Calculated properties

At the DFT-HSE06 level, Ca2TiSnPN3 in Pm (biaxially strained by +2.4% in the (001) plane, cell otherwise fixed) shows a computed minimum direct energy gap of 0.799 eV, a ΔE vs. the undeformed cell of 12.72 meV atom⁻¹ and a mean biaxial stress (tension positive) of 5.576 GPa.
According to CAM-B3LYP, GeAsSe in Pnna (biaxially strained by +0.75% in the (001) plane) has a computed minimum direct energy gap of 5.182 eV.